Computed values

* NbWIr2 (Pmmm), neutral W vacancy, 32-atom cell, from the pure elements: r2SCAN+SOC (remark: doubtful: it includes the strain energy of another functional's geometry) E_f 2.8 eV
* Ca3CoIn3Sn2 (P-62m, no. 189), magnesium-on-tin substitution (Mg_Sn), 1 of 6 replaced: r2SCAN+SOC energy of substitution 1.0 eV
* AuHfPd2 (P4/mmm, no. 123), (110) face, 12.1 Å thick: DFT-PBEsol surface formation energy 1.5 J/m^2
* Al4BaGa3 (P4/mmm, no. 123), calcium-on-barium substitution (Ca_Ba), 1 of 4 replaced: DFT (r2SCAN) cell length a 4.544 Å, unit-cell edge length c 7.990 Å, mean dopant–neighbour distance over the 16 closest atoms 3.433 Å, atomic volume change ΔΩ/Ω_0 -1.842 %
* CuRh2Zr (P4/mmm, no. 123), neutral zirconium monovacancy (V_Zr), cell size N_atoms = 32: r2SCAN+SOC electronic density of states near the Fermi level (within about 0.4 eV) 0.927 states/eV per atom
* Ag4NiSc5, film, in (110) orientation,, ≈9-Å-thick layer with the outermost Ag substituted by Au, indices in the ordered crystal's lattice basis: rev-vdW-DF2 electron work function 3.7 eV
* carborundum (SiC) (R3m, no. 160), 2D sheet, 1-layer slab: hybrid DFT (HSE06) conduction band minimum below the vacuum level 2.2 eV [expt.: SiC (4H, P63mc): electron affinity = 3.2 eV]
* Ge2Sn (Imma, no. 74), (110) face, 8.0 Å thick hydrogen-passivated film: vdW-DF3-opt2 theoretical E_g 1.2 eV